First-principles data

an O vacancy near the interface of amorphous HfO2 on amorphous Al2O3, 0.9 Å into the amorphous Al2O3 from interface 1, at a site bonded to 2 Al + 1 Hf; r²SCAN (remark: one site in one model; a metastable level in HSE06; a lower structure may be missing; the same calculation in HSE06 missed its lab check); E_t − E_v (+2/+1), a-HfO2 3.09 eV